Calculated properties

Task: estimate the r²SCAN result for PbRu2SnO6 (space group P4/mmm).
Answer: net moment 0.41 μB/atom

Task: estimate the GGA-PBEsol result for H4CuO2Cl2 (space group C2/m) (remark: not the ground state).
Answer: net moment 0.11 μB/atom

Q: What does GGA-PBE give for TiHf2VO8 (space group Pmmm) (same cell size and shape as TiHf2NbO8)?
A: The net moment is 0.08 μB/atom.

Task: estimate the GGA-PBEsol result for TlMnF3 (space group Pm-3m).
Answer: net moment 0.00 μB/atom